Calculations on Si on N's site in MoN (Pnma) (rich limits set by the pure elements or spontaneous vacancies, ignoring other compounds) with RPBE on r²SCAN geometries (remark: not checked against measurements; the perfect host can distort, which makes this less sure) yield a solution energy of Si under Mo-rich conditions, relative to bulk Si of 2.95 eV and a solution energy of Si under N-rich conditions, relative to bulk Si of 3.39 eV. With HSE06 on r²SCAN geometries, we obtain for an excess Cu atom in non-crystalline MgSiO3 (charge state +2, EF at midgap, averaged over the lowest-energy site of each cell) (remark: not checked against measurements; a learned potential made the glass; the glass settled further in some cells) a solution energy relative to an isolated Cu atom of -1.12 eV. Calculations on an extra Cu atom in amorphous Al2SiO5 (charge 0, mean over cells' lowest sites) with HSE06 on r²SCAN geometries (remark: not checked against measurements; a learned potential made the glass) yield a solution energy relative to an isolated Cu atom of -0.44 eV. With PBEsol on r²SCAN geometries, we obtain for Co substituting for Si in titanium disilicide (TiSi2) (Fddd) (chemical-potential range limited by precipitation of the pure elements or by vacancies forming spontaneously, without other compounds as competing phases) (remark: not checked against measurements) a solution energy of Co under Ti-rich conditions, relative to bulk Co of 0.63 eV and a solution energy of Co under Si-rich conditions, relative to bulk Co of 1.63 eV. Calculations on one He atom in HfAl2O5 in the amorphous state (min.-energy site, 1 cell, d(center–nearest atom) = 2.44 Å in pristine glass, min. contact d(He···O) = 2.51 Å) with r²SCAN+rVV10 (remark: not checked against measurements; a learned potential made the glass) yield a binding energy of the dissolved species in the host (free gas as zero, negative if bound) of 0.14 eV and a ZPE correction to E_sol of 0.05 eV. With RPBE on rescaled r²SCAN geometries, we obtain for C bound to the Ti vacancy in titanium trialuminide (TiAl3) (I4/mmm) (C coordination: 4 Al + 1 Ti, vacancy E_f included, C ref.: CH4 with H2 evolved, Ti ref.: pure element) (remark: not checked against measurements; a site further from the vacancy may bind it more) a solution energy without ZPE correction of 4.67 eV and an energy of dissolution (r2SCAN ZPVE included) of 4.12 eV. With rev-vdW-DF2 on r²SCAN+rVV10 geometries, we obtain for one Kr atom in hydrogenated amorphous silicon nitride (SiN:H) with 20% H (modelled as Si44N62H26) (at one cell's lowest site, centred 2.78 Å from the nearest atom of the undisturbed glass, closest contact Kr to H 2.79 Å) (remark: not checked against measurements; the glass is a bond-switching model) a binding energy of the dissolved species in the host (free gas as zero, negative if bound) of -0.40 eV. Calculations on one Ne atom in sp²-bonded amorphous BN (min.-energy site, 1 cell, d(center–nearest atom) = 2.86 Å in pristine glass, min. contact d(Ne···N) = 2.90 Å) with PBE0-D3(BJ) on r²SCAN+rVV10 geometries (remark: not checked against measurements; the glass is a bond-switching model) yield a binding energy of the dissolved species in the host (free gas as zero, negative if bound) of -0.01 eV. With PBE0-D3(BJ) on r²SCAN+rVV10 geometries, we obtain for one Ar atom in TiO2 in the amorphous state (min.-energy site, 1 cell, d(center–nearest atom) = 2.5 Å in pristine glass, min. contact d(Ar···O) = 2.78 Å) (remark: not checked against measurements; a learned potential made the glass) a binding energy of the dissolved species in the host (free gas as zero, negative if bound) of 0.42 eV. Calculations on one CO2 molecule in amorphous SiO2 of low density (at one cell's lowest site, centred 3 Å from the nearest atom of the undisturbed glass, closest contact C to O 3.01 Å) with rev-vdW-DF2 on r²SCAN+rVV10 geometries (remark: not checked against measurements; the glass is a bond-switching model) yield a binding energy of the dissolved species in the host (free gas as zero, negative if bound) of -0.37 eV. Calculations on an extra Ba atom in fluorosilicate glass (SiOF) with 7% F (charge 0, mean over cells' lowest sites) with HSE06 on r²SCAN geometries (remark: not checked against measurements; the glass is a bond-switching model) yield a solution energy relative to an isolated Ba atom of -2.46 eV. With r²SCAN, we obtain for interstitial Ru in H-free amorphous SiOC at 9% C (charge state +2, EF at midgap, averaged over the lowest-energy site of each cell) (remark: not checked against measurements; the glass is a bond-switching model) a solution energy relative to bulk Ru of 6.02 eV and a solution energy relative to an isolated Ru atom of -0.25 eV.